{"compound": "B-substituted wurtzite GaN (8.33% cation-site substitution)", "system": "(0001) layer under equibiaxial strain of +1%, one Ga44B4N48 special quasi-random cell, domain-wall-free polarity inversion through the h-BN-like layered structure", "method": "DFT (LDA)", "switched charge density along c divided by two (P_s) [μC/cm2]": 136.9}
{"compound": "orthorhombic Pca2₁ HfO2", "system": "stress-free, uniform polarization reversal through the tetragonal structure", "method": "r²SCAN+rVV10", "switched charge density along c divided by two (P_s) [μC/cm2]": 53.9, "average relative displacement of anions and cations on polarization reversal [angstrom]": 0.572, "path-averaged dynamical charge of the anion [e]": -1.95}